DFT results

Crystal, Space group, Case, Functional, Remark, Result
rhombohedral PdAu, R-3m, "mercury replacing gold, 1 out of 16", DFT-PBEsol, -, "near-Fermi-level density of states (DOS, window half-width ≈ 0.4 eV) 0.691 states/eV per atom"
monoclinic Ti2MnSe3S3, Cm, -, DFT-HSE06, doubtful: it includes the strain energy of another functional's geometry, energy relative to the composition-weighted average of Ti2MnSe6 and Ti2MnS6 in their C2/m forms -9.860 meV/atom